Calculated properties

GdMg₂Rh [Cmcm]
functional: r2SCAN meta-GGA
average volume per atom: 21.6 Å3/atom

Pd2ZrSn [Fm-3m]
functional: r2SCAN meta-GGA
average volume per atom: 17.9 Å3/atom